{"compound": "Ir3AuBi8", "space_group": "R-3", "method": "r²SCAN+rVV10", "cell volume per atom [Å3/atom]": 25.3}
{"compound": "HgZn2(SeH)Se2Cl", "space_group": "P21/m", "method": "HSE06+D3", "cell volume per atom [Å3/atom]": 22.5}
{"compound": "I1 Pt1 Sb1", "space_group": "P-1, triclinic", "method": "r²SCAN+rVV10", "cell volume per atom [Å3/atom]": 28.8}
{"compound": "CaN8", "space_group": "Im-3m", "method": "r²SCAN", "cell volume per atom [Å3/atom]": 19.1}